First-principles data

* melt-quenched amorphous InGaZnO4 (quench rate 270 K/ps), hydroxyl's O at interstitial H (charge +1): r2SCAN ΔSCF (remark: a learned potential made the glass; some sites include a lasting rearrangement of the glass) 1-standard-deviation spread of the O 1s XPS chemical shift over 36 sites 0.47 eV